Simulation summary

RPBE predicts that a single Cu adatom on Co(0001) with a quarter monolayer of Cl (remark: a lower site may have been missed; the adatom is metastable, as it's lower once it enters or rearranges the surface; the added element's arrangement is assumed) has a shortest adatom–Co bond length at the global-minimum site of 2.38 Å, a height above the topmost atom of the clean surface at the most stable adsorption site of 0.04 Å, a QTAIM (Bader) charge at the minimum-energy site of 0.08 e and a magnitude of the Hirshfeld atomic spin population N↑ − N↓ of the adatom at the minimum-energy site of 0.09 μB.

PBEsol on r2SCAN+rVV10 geometries predicts that La substituting for Hf at the 180° domain wall on (010) in ferroelectric orthorhombic (Pca2_1) HfO2 (with the tetragonal pattern reversed and the polar layers in register, which is locally Pbca, at +1% biaxial strain across the polar axis, charge -1, defect at (0, 0, 0) of the non-polar parent's cell, one defect per 53 Å² of wall, wall moving with oxygen crossing the cation plane) (remark: not checked against measurements) has a domain-wall motion barrier without the defect, for the same wall area of 0.836 eV.